DFT results

Task: estimate the r²SCAN result for a nearest-neighbor Si_Ga–O_As pair in zinc-blende gallium monoarsenide (F-43m, cubic) (charge +2, Cs symmetry).
Answer: defect bond length d_O-Si from a single-k-point calculation in the 64-site supercell 1.634 angstrom and net spin magnetic moment 0 Bohr magnetons

Task: estimate the r2SCAN+rVV10 result for an O atom (bonded to Si of the surface; accepting an H bond from N) of reacted O3 (split into OH (with H from the slab, on Si), O (on Si) and O (on N)) on β-Si3N4(0001) with 6.0 Si-H and 6.0 NH per nm² (coverage 0.67 per nm²) (remark: other products may be lower).
Answer: length of the O-Si bond to the substrate 1.61 angstrom, accepted H-bond length (H···acceptor, N donor) 2.07 angstrom and vertical position with respect to the top non-H surface atom prior to adsorption 1.2 angstrom

Task: estimate the r2SCAN+rVV10 result for a surface O atom (bonded to Si, and to Sb of the adsorbate; 0.4 Å below the adsorbate-free surface's top heavy atom) beside the adsorbed product of the step O-H* + SbI3 → O-SbI2* + HI on silanol-terminated SiO2 (α-cristobalite, (101) face) with 4.9 single ≡Si–OH sites per nm² (coverage 0.61 per nm²) (remark: the product may have lower forms).
Answer: O–Si bond length 1.60 angstrom and d(O–Sb_ads) 1.94 angstrom

Task: estimate the RPBE at r2SCAN's lattice result for a nearest-neighbor O_i–O_i pair in zinc-blende SiGe (an ordered alloy, charge 0, Cs symmetry).
Answer: smallest bond length r(O–Si) at the defect centre (64-site cell, one-point Brillouin-zone sampling) 1.635 angstrom and O–Si bond length (2nd shortest at the defect, 64-site supercell, single k-point) 1.639 angstrom